Computed values

formula  functional  result
O-covered Ir monolayer on Ir/Os(0001) under a strain of +1%  PET-MAD (a learned potential)  O adatom adsorption energy (1/4 ML) -2.96 eV; differential adsorption energy of oxygen on going from 1/4 to 1/2 monolayer -2.54 eV; differential O adsorption energy from 1/2 to 1 ML -1.40 eV; vertical vibrational frequency of oxygen at a coverage of 1/4 monolayer 449 cm-1
O_ads on Ir/Pd(111) capped with one monolayer of Re (strain = -4.9%)  r2SCAN (our DFT code)  O adatom adsorption energy (1/4 ML) -3.22 eV; differential adsorption energy of oxygen on going from 1/4 to 1/2 monolayer -3.19 eV; differential O adsorption energy from 1/2 to 1 ML -2.95 eV; vertical vibrational frequency of oxygen at a coverage of 1/4 monolayer 567 cm-1
O_ads on Pd/Cu(111) capped with one monolayer of Ir (strain = +5.2%)  the mean of r2SCAN and BEEF-vdW  O adatom adsorption energy (1/4 ML) -2.06 eV; differential adsorption energy of oxygen on going from 1/4 to 1/2 monolayer -1.42 eV; differential O adsorption energy from 1/2 to 1 ML 0.0138 eV; work function change at 1/4 ML 0.26 eV; vertical vibrational frequency of oxygen at a coverage of 1/4 monolayer 535 cm-1; layer inversion energy for the two outermost layers under adsorbed oxygen 0.27 eV/atom
O/Pt(1 ML)/Ir/Pt(111) system subjected to -2.2% strain  r2SCAN (VASP, free layers: 2, k points: 12, layers: 4)  O adatom adsorption energy (1/4 ML) -0.895 eV; differential adsorption energy of oxygen on going from 1/4 to 1/2 monolayer -0.323 eV; differential O adsorption energy from 1/2 to 1 ML 0.725 eV; work function change at 1/4 ML 0.34 eV
oxygen on -3%-strained Re_ML/Mo(110)  PET-MAD (a learned potential)  O adatom adsorption energy (1/4 ML) -3.95 eV; differential adsorption energy of oxygen on going from 1/4 to 1/2 monolayer -4.02 eV; differential O adsorption energy from 1/2 to 1 ML -3.41 eV; vertical vibrational frequency of oxygen at a coverage of 1/4 monolayer 506 cm-1
O* on strained Rh(111) (ε = +4%)  BEEF-vdW (VASP, free layers: 2, layers: 4)  O adatom adsorption energy (1/4 ML) -2.05 eV; work function change at 1/4 ML 0.52 eV; vertical vibrational frequency of oxygen at a coverage of 1/4 monolayer 392 cm-1
O* on +3%-strained Re/Re/V(110)  r2SCAN (our DFT code, free layers: 2, layers: 4)  O adatom adsorption energy (1/4 ML) -3.94 eV; differential adsorption energy of oxygen on going from 1/4 to 1/2 monolayer -3.20 eV
O/Os(1 ML)/Pt/Os(0001) system subjected to +8% strain  PET-MAD (a learned potential)  O adatom adsorption energy (1/4 ML) -5.16 eV; differential adsorption energy of oxygen on going from 1/4 to 1/2 monolayer -3.94 eV; differential O adsorption energy from 1/2 to 1 ML -2.78 eV; vertical vibrational frequency of oxygen at a coverage of 1/4 monolayer 378 cm-1
O-covered Rh monolayer on Rh/Ru(0001) under a strain of -2%  BEEF-vdW (Quantum ESPRESSO)  O adatom adsorption energy (1/4 ML) -1.85 eV; vertical vibrational frequency of oxygen at a coverage of 1/4 monolayer 478 cm-1
oxygen on Os(0001) at +6% strain  HSE06 (our DFT code)  O adatom adsorption energy (1/4 ML) -2.99 eV; differential adsorption energy of oxygen on going from 1/4 to 1/2 monolayer -2.08 eV; differential O adsorption energy from 1/2 to 1 ML -1.85 eV; work function change at 1/4 ML 0.15 eV
O* on strained Al(111) (ε = +5%)  the mean of r2SCAN and BEEF-vdW  O adatom adsorption energy (1/4 ML) -4.52 eV; differential adsorption energy of oxygen on going from 1/4 to 1/2 monolayer -5.02 eV; differential O adsorption energy from 1/2 to 1 ML -5.35 eV; work function change at 1/4 ML -0.01 eV; vertical vibrational frequency of oxygen at a coverage of 1/4 monolayer 366 cm-1; layer inversion energy for the two outermost layers under adsorbed oxygen 0.00 eV/atom
O* on strained Ru(0001) (ε = +10%)  the mean of r2SCAN and BEEF-vdW  O adatom adsorption energy (1/4 ML) -3.18 eV; vertical vibrational frequency of oxygen at a coverage of 1/4 monolayer 359 cm-1; layer inversion energy for the two outermost layers under adsorbed oxygen 0.00 eV/atom